DFT results

| Compound | Space group | Case | Method | Remark | Result |
|---|---|---|---|---|---|
| NiCu3 | Pmmn | - | rev-vdW-DF2 | - | density of states within about 0.2 eV of the Fermi level 0.428 states/eV per atom |
| Ti₃HfC₂N₂ | #160 | (11-20) slab, 7.7 Å thick layer | r2SCAN+SOC | - | density of states within about 0.2 eV of the Fermi level 0.329 states/eV per atom |
| Ni₃Co₄ | #71 | (110) slab, 8.0 Å thick layer | r2SCAN meta-GGA | - | density of states within about 0.2 eV of the Fermi level 0.891 states/eV per atom; spin polarisation near the Fermi level -68.19 %; largest spin moment on one atom 2.036 μB |
| CuAuZr | - | film with its surfaces parallel to the (100) planes, ca. 8 Å thick, outermost gold exchanged for platinum | HSE06 hybrid DFT | - | density of states within about 0.2 eV of the Fermi level 0.393 states/eV per atom; spin polarisation near the Fermi level 12.34 %; largest spin moment on one atom 0.442 μB |
| MgTaNi2 | P4/mmm | - | SG4 | - | density of states within about 0.2 eV of the Fermi level 0.574 states/eV per atom; mean Fermi velocity 3.834 10⁵ m/s |
| Ni₄TiMg₃ | #123 | (110) slab, 10.5 Å thick layer | BEEF-vdW | - | density of states within about 0.2 eV of the Fermi level 0.674 states/eV per atom |
| Pt₂Ti | #71 | (010) slab, 5.7 Å thick layer | HSE03+SOC | - | density of states within about 0.2 eV of the Fermi level 0.692 states/eV per atom |
| ZrTaW2C4 | P21/m | (010) surface, 6.2 Å film | r2SCAN+D3(BJ)+SOC | - | density of states within about 0.2 eV of the Fermi level 0.356 states/eV per atom |
| Al₂PtBa | #63 | (001) slab, 3.7 Å thick layer | rMS-RPBEl | - | density of states within about 0.2 eV of the Fermi level 0.651 states/eV per atom |
| FeScC₂ | #129 | (100) slab, 9.9 Å thick layer | HSE06 hybrid DFT | - | density of states within about 0.2 eV of the Fermi level 0.230 states/eV per atom; spin polarisation near the Fermi level -24.58 %; largest spin moment on one atom 3.034 μB |
| Ga₃Rh | #136 | (100) slab, 6.5 Å thick layer | r2SCAN meta-GGA | - | density of states within about 0.2 eV of the Fermi level 0.462 states/eV per atom |
| Ir₄Ru | #87 | - | HSE06 hybrid DFT | - | density of states within about 0.2 eV of the Fermi level 0.691 states/eV per atom |
| IrMgGe | #189 | (10-10) slab, 22.8 Å thick layer | DFT (PBEsol) | - | density of states within about 0.2 eV of the Fermi level 0.421 states/eV per atom |
| TaHfSSe₃ | #6 | 2D slab, 2-layer | DFT-LDA | - | density of states within about 0.2 eV of the Fermi level 0.371 states/eV per atom |
| Ir4Rh3 | I4/mmm | (101) surface, 8.0 Å film | vdW-DF2 | - | density of states within about 0.2 eV of the Fermi level 1.431 states/eV per atom |
| SnNi₅Se₂ | #139 | 2D slab, 2-layer | r2SCAN+rVV10 | - | density of states within about 0.2 eV of the Fermi level 0.583 states/eV per atom |
| CaAgCuSi2 | - | (100) film, about 8 Å thick, with Pd for the outermost Ag | HSE06 hybrid DFT | - | density of states within about 0.2 eV of the Fermi level 0.410 states/eV per atom |
| Y2Pt2In3 | C2/m | (001) surface, 13.6 Å film | HSE06 hybrid DFT | - | density of states within about 0.2 eV of the Fermi level 0.454 states/eV per atom |
| Pd₅V | #65 | (010) slab, 22.8 Å thick layer | r2SCAN+rVV10 | - | density of states within about 0.2 eV of the Fermi level 0.963 states/eV per atom; spin polarisation near the Fermi level 42.61 %; largest spin moment on one atom 1.590 μB |
| MgCa₂Ba | #99 | (110) slab, 5.8 Å thick layer | HSE06 hybrid DFT | doubtful | density of states within about 0.2 eV of the Fermi level 0.933 states/eV per atom |
| Zn₂LaBaSi₂ | #164 | (11-20) slab, 8.5 Å thick layer | DFT (PBEsol) | - | density of states within about 0.2 eV of the Fermi level 0.578 states/eV per atom |
| CrV₃Se₈ | #166 | 2D slab, 2-layer | vdW-DF-C09 | - | density of states within about 0.2 eV of the Fermi level 0.689 states/eV per atom; spin polarisation near the Fermi level 55.84 %; largest spin moment on one atom 2.635 μB |
| CrMo₄Nb | #123 | (101) slab, 11.8 Å thick layer | r2SCAN meta-GGA | - | density of states within about 0.2 eV of the Fermi level 0.748 states/eV per atom |
| MgRh3In2 | P4/mmm | (110) surface, 6.7 Å film | r2SCAN meta-GGA | - | density of states within about 0.2 eV of the Fermi level 0.598 states/eV per atom |
| IrFeLaSi₂ | #119 | (100) slab, 6.1 Å thick layer | HSE06 hybrid DFT | - | density of states within about 0.2 eV of the Fermi level 0.349 states/eV per atom; spin polarisation near the Fermi level 25.62 %; largest spin moment on one atom 2.916 μB |
| Zr2VN3 | Immm | (010) surface, 6.7 Å film | DFT-LDA | - | density of states within about 0.2 eV of the Fermi level 0.484 states/eV per atom; largest spin moment on one atom 0.004 μB |
| IrCoLaGe₂ | #119 | (100) slab, 4.1 Å thick layer | DFT (PBEsol) | - | density of states within about 0.2 eV of the Fermi level 0.779 states/eV per atom |
| Mg3Au2Ag2 | R-3m | (10-11) surface, 11.7 Å film | DFT (PBEsol) | - | density of states within about 0.2 eV of the Fermi level 0.355 states/eV per atom |
| Cu3Al | P63/mmc | (0001) surface, 8.4 Å film | r2SCAN+D3(BJ)-ATM | doubtful | density of states within about 0.2 eV of the Fermi level 0.358 states/eV per atom |
| ZnPdLa₂ | #11 | (110) slab, 10.6 Å thick layer | r2SCAN+SOC | - | density of states within about 0.2 eV of the Fermi level 1.018 states/eV per atom |
| Co2AsTe2 | P63/mmc | sheet, 3 layers | r2SCAN+D3(BJ) | - | density of states within about 0.2 eV of the Fermi level 0.453 states/eV per atom |
| NiAu2In | - | (100) film, about 8 Å thick ({110} on the underlying tetragonal axes), with Ag for the outermost In | r2SCAN meta-GGA | doubtful | density of states within about 0.2 eV of the Fermi level 0.501 states/eV per atom |